Q: What does PET-OMat-S (machine-learned potential) give for ScPdP (F-43m)?
A: The G_VRH is 44.12 GPa, the Young's modulus (Voigt–Reuss–Hill average) is 116.5 GPa, the elastic stiffness constant C11 is 139.8 GPa, the elastic stiffness constant C12 is 92.01 GPa, the elastic stiffness constant C44 is 66.41 GPa and the Poisson's ratio (Voigt–Reuss–Hill average) is 0.320.

Task: estimate the GGA-PBEsol result for monoclinic NaGaGeSe₂S₂ (C2, #5).
Answer: mh* (harmonic average over directions) 0.739 m₀, G_VRH 11.12 GPa, Young's modulus (Voigt–Reuss–Hill average) 28.85 GPa, highest Γ-point phonon frequency of the simulation cell 380.4 cm^-1, ΔH_mix relative to NaGaGeS₄ (I4̄) and NaGaGeSe₄ (I4̄) -2.881 meV/atom and Poisson's ratio (Voigt–Reuss–Hill average) 0.298

Task: estimate the HSE06 hybrid DFT result for rhombohedral MgCr₂SnO₆ (R3, #146).
Answer: minimum optical phonon frequency ω_min at the Γ point (imaginary modes negative) 207.0 cm^-1

Q: What does r2SCAN meta-GGA give for HfTi5Mo2Ga4 (C2/m)?
A: The formation enthalpy is -0.5 eV/atom.